Calculated properties

ordered BaCdPBr0.5Cl0.5 in No. 6 by r²SCAN+D3(BJ) (remark: doubtful: it includes the strain energy of another functional's geometry) => energy of mixing from BaCdPCl and BaCdPBr in the R3m structure 1.247 meV/atom